{"formula": "Mg₃CdZn₂S₆", "sg": "R3m", "case": "Cl on the S site (Cl_S) (site 5 of 6), 1 in every 18 substituted", "xc": "PBEsol", "remark": "doubtful: it relaxed to a cell whose proportions differ from the given one's by over 8%", "substitution energy E_sub [eV]": 1.0}